Calculated properties

α-AlF₃(011̄2) with one extra AlF₃ formula unit, ligand transfer F* + Zn(acac)2 → acac* + ZnF(acac), which hands acac to the added Al atom (originally bonded to 5 F), surface area of 1.92 nm² per cell by rev-vdW-DF2//r2SCAN+rVV10 (remark: not checked against measurements) -> lowest bound-state energy found, referenced to the separated reactants -2.35 eV
fluorine-terminated m-HfO₂(1̄11) with a F surface density of 18.3 nm⁻², ligand transfer F* + AlCl(CH3)2 → Cl* + AlF(CH3)2, which hands Cl to a top Hf atom (originally bonded to 5 F and 3 O; already with 1 Cl in place of as many F), surface area of 1.31 nm² per cell by RPBE//r2SCAN+rVV10 (remark: not checked against measurements; the starting surface has a lower form; the surface is metastable, as it has a lower form) -> lowest bound-state energy found, referenced to the separated reactants -0.29 eV
CdF2(111), ligand transfer F* + BCl3 → Cl* + BFCl2, which hands Cl to a top Cd atom (originally bonded to 7 F), 1.50 nm² cell by ωB97M-V//r2SCAN+rVV10 (remark: not checked against measurements) -> lowest bound-state energy found, referenced to the separated reactants -2.86 eV, E(separated products) − E(most strongly bound state found) 1.48 eV
fluorine-terminated m-ZrO₂(1̄11) with a F surface density of 18.0 nm⁻², ligand transfer F* + AlCl2(CH3) → Cl* + AlFCl(CH3), which hands Cl to a top Zr atom (originally bonded to 5 F and 3 O), surface area of 1.33 nm² per cell by ωB97M-V//r2SCAN+rVV10 (remark: not checked against measurements; the starting site has a lower form; the surface is metastable, as it has a lower form) -> lowest bound-state energy found, referenced to the separated reactants -1.78 eV, E(separated products) − E(most strongly bound state found) 1.94 eV
ZnF2(110) with one added ZnF2 unit, ligand transfer F* + SiHCl(CH3)2 → Cl* + SiHF(CH3)2, which hands Cl to the added Zn atom (originally bonded to 5 F), 1.65 nm² cell by RPBE//r2SCAN+rVV10 (remark: not checked against measurements) -> lowest bound-state energy found, referenced to the separated reactants -0.98 eV
(111)-oriented CaF₂ surface, ligand transfer F* + BCl3 → Cl* + BFCl2, which hands Cl to a top Ca atom (originally bonded to 7 F), surface area of 1.52 nm² per cell by ωB97M-V//r2SCAN+rVV10 (remark: not checked against measurements) -> lowest bound-state energy found, referenced to the separated reactants -2.10 eV, E(separated products) − E(most strongly bound state found) 1.29 eV
GaF3(01-12) at its fivefold site, ligand transfer F* + AlCl(CH3)2 → CH3* + AlFCl(CH3), which hands CH3 to a top Ga atom (originally bonded to 5 F), 2.01 nm² cell by RPBE//r2SCAN+rVV10 (remark: not checked against measurements) -> lowest bound-state energy found, referenced to the separated reactants -1.81 eV, E(separated products) − E(most strongly bound state found) 1.49 eV
amorphous AlOF, ligand transfer F* + Zn(C2H5)2 → C2H5* + ZnF(C2H5), which hands C2H5 to a top Al atom (originally bonded to 4 F and 2 O), surface area of 1.39 nm² per cell by RPBE//r2SCAN+rVV10 (remark: not checked against measurements; one site of one small amorphous model; the starting site has a lower form) -> lowest bound-state energy found, referenced to the separated reactants -0.38 eV
(100)-oriented HfF₄ surface, ligand transfer F* + AlCl(CH3)2 → Cl* + AlF(CH3)2, which hands Cl to a top Hf atom (originally bonded to 6 F), surface area of 1.52 nm² per cell by HSE06-D3(BJ)//r2SCAN+rVV10 (remark: not checked against measurements) -> lowest bound-state energy found, referenced to the separated reactants -1.91 eV, E(separated products) − E(most strongly bound state found) 1.91 eV
(1̄11) surface of β-ZrF₄, ligand transfer F* + Ga(NMe2)3 → NMe2* + GaF(NMe2)2, which hands NMe2 to a top Zr atom (originally bonded to 6 F), surface area of 1.80 nm² per cell by rev-vdW-DF2//r2SCAN+rVV10 (remark: not checked against measurements) -> lowest bound-state energy found, referenced to the separated reactants -1.62 eV, E(separated products) − E(most strongly bound state found) 1.72 eV